With r2SCAN+rVV10//rev-vdW-DF2, we obtain for the elementary step CHC(O)CCHCO* + * → CHC(O)CCHC* + O* on Ir(100) (remark: not checked against measurements) a surface reaction energy ΔE, each adsorbate in its own cell of -0.01 eV.
With optB88-vdW//rev-vdW-DF2, we obtain for C2 dissociation (C2* → 2 C*) on the Al termination of NiAl(100) (remark: not checked against measurements) a surface reaction energy ΔE, each adsorbate in its own cell of -1.09 eV.